First-principles data

1. gaseous ReCl: ωB97M(2)//PBE0-D3(BJ) (remark: a ground state's spin is unsure) energy of the septet relative to the quintet -7.2 kJ/mol
2. gaseous Si(SiMe3)Cl3, name: trichloro(trimethylsilyl)silane: ωB97M-V without VV10//ωB97X-D3(BJ) dipole moment 3.04 D